DFT results

Zn3MgS3Se (#160), Zn-site Cu (next to 4 S), 1 of 12 replaced by PET-OMat-S+D3(BJ) (machine-learned potential) -> ΔE_sub 1.6 eV
Ga2InAs3 (#4), Ga-site Ge (site 1 of 2), 1 of 8 replaced by PET-OMat-S (machine-learned potential) -> ΔE_sub 0.9 eV
Hf2SSe2Te (#156), Te-site As, 1 of 4 replaced by PBE+D3(BJ) -> ΔE_sub 0.9 eV
GeSi3O8 (#5), Si-site Sn (site 1 of 2), 1 of 6 replaced by revTPSS (remark: doubtful: it includes the strain energy of another functional's geometry) -> ΔE_sub 4.6 eV
WGeSi (Amm2), In substituting for Ge (next to 5 Ge and 5 W), 1 in 8 by vdW-DF-cx (remark: doubtful: it includes the strain energy of another functional's geometry) -> ΔE_sub 1.1 eV
CuAl (#187), Cu-site Li, 1 of 18 replaced by optB88-vdW (remark: doubtful: it includes the strain energy of another functional's geometry) -> ΔE_sub -0.2 eV
Co (Fd-3m), Ni substituting for Co (16-fold site), 1 in 24 by GGA-PBEsol -> ΔE_sub 0.3 eV
PtTi3Si4 (#6), Ti-site Sc (site 3 of 3), 1 of 12 replaced by GGA-PBEsol -> ΔE_sub 0.0 eV
BiSbSeTe2 (#8), Se-site As (3-fold site), 1 of 6 replaced by r2SCAN+D3(BJ) (remark: doubtful) -> ΔE_sub 1.0 eV
Mg2GeHfO6 (#146), Hf-site Al, 1 of 4 replaced by r²SCAN (remark: doubtful) -> ΔE_sub 4.2 eV
Ga4PAs3 (#156), Ga-site In (site 3 of 4), 1 of 16 replaced by GGA-PBE (remark: doubtful) -> ΔE_sub 0.5 eV
Pt4Te7S (#143), Te-site Se (site 2 of 3), 1 of 21 replaced by optB88-vdW (remark: doubtful: it includes the strain energy of another functional's geometry) -> ΔE_sub 0.0 eV
PtSnS2Se2 (#6), Se-site Sb (next to 2 Pt and 1 Sn), 1 of 8 replaced by DFT-LDA (remark: doubtful: it includes the strain energy of another functional's geometry) -> ΔE_sub 0.5 eV
Zr2HfS2Se4 (#156), Se-site As (site 3 of 4), 1 of 16 replaced by PET-MAD-S 1.6+D3(BJ) (machine-learned potential) -> ΔE_sub 2.2 eV
MoWS4 (#187), W-site Bi, 1 of 4 replaced by rev-vdW-DF2 (remark: doubtful: it includes the strain energy of another functional's geometry) -> ΔE_sub 6.3 eV
Zr3GeO8 (#121), Zr-site Ta (4-fold site), 1 of 6 replaced by WC (remark: doubtful: it includes the strain energy of another functional's geometry) -> ΔE_sub 3.3 eV
LiMnPO4 (I-4), Co substituting for Mn, 1 in 5 by vdW-DF-cx (remark: doubtful: it includes the strain energy of another functional's geometry) -> ΔE_sub 1.7 eV
Ag (Fm-3m), Pd substituting for Ag, 1 in 27 by DFT-LDA -> ΔE_sub -0.1 eV
Ga4BaSe7 (#7), Se-site I (site 7 of 7), 1 of 14 replaced by SevenNet-l3i5+D3(BJ) (machine-learned potential) -> ΔE_sub 0.3 eV
AlSc5N6 (#12), Sc-site Ti (site 1 of 3), 1 of 10 replaced by PET-MAD-S 1.6 (machine-learned potential) -> ΔE_sub 0.3 eV
AlGaIn2As4 (#160), Ga-site Si, 1 of 4 replaced by DFT-LDA -> ΔE_sub 1.1 eV
wurtzite GaN, Ga-site Sn, 1 of 18 replaced by PET-OMAD-S (machine-learned potential) -> ΔE_sub 1.7 eV
Cd2HgSTe2 (P3m1), As substituting for Te (next to 1 Cd and 3 Hg), 1 in 8 by GGA-PBEsol -> ΔE_sub 0.8 eV
gamma-CuTi-type AgTi, Ag-site Li, 1 of 16 replaced by PET-OMat-S (machine-learned potential) -> ΔE_sub -0.1 eV